SnTiZrPb3O9 (space group Cm) | DFT (r2SCAN) | crystal density: 8.255 g cm⁻³ | mean distance to the closest neighbouring atom: 2.069 Å | lattice constant a: 10.15 Å | cell length b: 5.729 Å | c-axis lattice parameter: 7.086 Å | conventional unit cell angle β: 91.61 °
SnAl2Se (space group I-42d) | hybrid DFT (HSE06) | crystal density: 3.892 g cm⁻³ | mean distance to the closest neighbouring atom: 2.577 Å | lattice constant a: 5.963 Å | c-axis lattice parameter: 12.08 Å | average distance between Sn and its 4 nearest neighbours: 2.626 Å
K3CsH4S2Se2 (space group P1) | DFT (r2SCAN) | crystal density: 2.456 g cm⁻³ | mean distance to the closest neighbouring atom: 1.943 Å | lattice constant a: 6.902 Å | cell length b: 6.975 Å | c-axis lattice parameter: 7.473 Å | average distance between Cs and its 10 nearest neighbours: 3.431 Å
lead metastannate (PbSnO3) (space group I4/mcm) | hybrid DFT (HSE06) | crystal density: 9.238 g cm⁻³ | mean distance to the closest neighbouring atom: 2.171 Å | lattice constant a: 5.707 Å | c-axis lattice parameter: 8.255 Å | average distance between Pb and its 8 nearest neighbours: 2.742 Å [experiment: PbSnO3 (phase not stated): density 8.1 g/cm³]